First-principles data

Task: estimate the PBEsol result for hexagonal TiCa3CAs2 (P-6m2).
Answer: magnetization M 0.17 μ_B/atom

Task: estimate the PBE result for cubic Ni4FeYSe8 (F-43m).
Answer: DOS within ~0.4 eV of EF 0.606 states/eV per atom, spin polarisation near the Fermi level 33.48 % and max. atomic spin moment ms 2.886 μB

Q: What does CHGNet 0.3.0 (machine-learned potential) give for fluorite-type CoSi2 (Fm-3m) (remark: without LO-TO splitting)?
A: The highest phonon wavenumber at q = 0 (without LO–TO splitting) is 177 cm-1.

Q: What does PET-OMat-S (machine-learned potential) give for tetragonal PbSi9 (I-4)?
A: The minimum optical phonon frequency ω_min at the Γ point (imaginary modes negative) is 101.7 cm-1.

Q: What does MACE-MPA-0+D3(BJ) (machine-learned potential) give for rhombohedral molybdenum(IV) sulfide (ε_biax = +0.75% in the (0001) plane)?
A: The minimum optical phonon frequency ω_min at the Γ point (imaginary modes negative) is 286.2 cm-1.

Q: What does PBE0@PBE give for SnGeSi2O8 (Pmmm)?
A: The calculated band gap is 4.41 eV.

Task: estimate the PBEsol result for Hg2SeTe (P3m1).
Answer: formation enthalpy -0.15 eV atom⁻¹

Q: What does r²SCAN+D3(BJ) give for triclinic Se5S (P1) (ε_[001] = -2%, uniaxial) (remark: doubtful)?
A: The reciprocal of the direction-averaged inverse hole effective mass is 0.403 m_e.